DFT results

An O atom (bonded to 2 In and 2 Zn at 1.96 to 2.30 Å) in underdense amorphous InGaZnO4 of density 5.53 g/cm³ (defect-free quenched configuration #7) was studied in DFT (r2SCAN) (remark: such values missed their lab check; a learned potential made the glass), where its quadrupole coupling C_Q of ¹⁷O equals -2.17 MHz and its field-gradient asymmetry η equals 0.84.